Simulation summary

## Pb1 Se3 (P$\bar{4}$2$_{1}$m), (211) slab
r²SCAN+rVV10 results
E$_{surf}$: 0.40 J/m²

## Ho1 Mg1 Sc1 (Pnma), (210) slab
DFT-PBEsol results
E$_{surf}$: 1.10 J/m²

## SnTe (P63mc), (10-13) surface
r²SCAN+rVV10 results
E$_{surf}$: 0.39 J/m²

## CaCo2SiO6 (C2/m), (010) surface, no spin
r²SCAN+rVV10 results
E$_{surf}$: 2.01 J/m²

## Mg4V6N12Te (I-43m), (211) surface
DFT-r2SCAN results
remark: may be polar
E$_{surf}$: 1.36 J/m²

## SC16 GaAs (Pa$\bar{3}$), (210) slab
r²SCAN+rVV10 results
E$_{surf}$: 0.83 J/m²
measured: GaAs (zinc-blende, F-43m): surface energy = 0.86 J/m² ((110) face)

## F7 Li1 Sc2 (I$\bar{4}$m2), (001) slab
DFT-r2SCAN results
remark: may be polar
E$_{surf}$: 2.05 J/m²

## Al1 As4 Ga7 Sb4 (Pm), (011) slab
r²SCAN+rVV10 results
E$_{surf}$: 0.89 J/m²

## Cs2 Li2 O4 Sn1 (P$\bar{1}$), (10$\bar{1}$) slab
DFT-r2SCAN results
E$_{surf}$: 0.39 J/m²

## Al4 Cu1 Li1 (I4/mmm), (001) slab
DFT-r2SCAN results
E$_{surf}$: 1.00 J/m²

## Cs1 F3 Pb1 (P4mm), (001) slab
r²SCAN+rVV10 results
E$_{surf}$: 0.17 J/m²

## Fe1 Gd1 Ni4 (Pmma), (101) slab
DFT-r2SCAN results
E$_{surf}$: 1.99 J/m²

## Co3 Ge3 Rh1 Sn3 Te6 (R$\bar{3}$), (21$\bar{3}$1) slab, nonmagnetic calculation
DFT-r2SCAN results
remark: may be polar
E$_{surf}$: 0.82 J/m²

## C49 HfSi$_{2}$, (131) slab
DFT-r2SCAN results
E$_{surf}$: 1.60 J/m²

## Co1 Fe1 Pt2 (P4/mmm), (212) slab
DFT-r2SCAN results
E$_{surf}$: 2.15 J/m²

## O6 Sn5 (P2$_{1}$/c), (90$\bar{2}$) slab
r²SCAN+rVV10 results
E$_{surf}$: 0.70 J/m²

## B1 F6 P1 (P2$_{1}$3), (302) slab
r²SCAN+rVV10 results
E$_{surf}$: 0.04 J/m²

## Sc5 Si1 Te5 (C2/m), (001) slab
r²SCAN+rVV10 results
E$_{surf}$: 0.68 J/m²

## Y3Th6N8 (P-31m), (0001) surface
DFT-r2SCAN results
E$_{surf}$: 1.49 J/m²

## Mg4Te3S (P3m1), (11-21) surface
r²SCAN+rVV10 results
E$_{surf}$: 0.52 J/m²

## AuZn2 (Pnma), (100) surface
DFT-r2SCAN results
E$_{surf}$: 0.73 J/m²

## As3 Cd3 Hg3 Se12 Sn1 Tl1 (R3), (02$\bar{2}$1) slab
r²SCAN+rVV10 results
E$_{surf}$: 0.42 J/m²

## Re2 Ta2 Ti1 (I4/mmm), (001) slab
DFT-PBEsol results
E$_{surf}$: 3.15 J/m²

## C5 Li1 O2 Ti6 (R$\bar{3}$m), (0001) slab
DFT-r2SCAN results
E$_{surf}$: 0.97 J/m²